Simulation summary

Task: estimate the DFT-r2SCAN result for Hf2ZrMoN4 [Pmmm].
Answer: ρ 10.97 g/cm3, average distance from each atom to its closest neighbor 2.225 Å, unit cell dimension a 3.180 Å, unit-cell edge length b 4.523 Å, lattice parameter c 6.318 Å and mean Mo-site bond distance (CN = 6) 2.255 Å